First-principles data

* interstitial O near the SiO2/Si0.5Ge0.5(001) interface, with Si0.5Ge0.5 strained to match Si, 0.8 Å into the Si0.5Ge0.5 from interface 2, 2 Si neighbours at charge 0, 2 Si at charge -2: HSE06 hybrid DFT (remark: one site in one model; one charge is only metastable; its rebonding leaves an atom further out short of a bond; not converged with the cell's size; its depth differs with its charge; this method missed its lab check) Fermi level position above the Si0.5Ge0.5 VBM where the stable charge state changes between 0 and -1 2.55 eV, CTL (0/-1) depth below the Si0.5Ge0.5 CBM -1.81 eV, trap energy ET − EV for the 0/-1 transition, with respect to the a-SiO2 valence band 7.22 eV, trap depth below the conduction band of amorphous SiO2, 0/-1 transition 0.25 eV, Fermi level position above the Si0.5Ge0.5 VBM where the stable charge state changes between 0 and -2 1.69 eV, CTL (0/-2) depth below the Si0.5Ge0.5 CBM -0.96 eV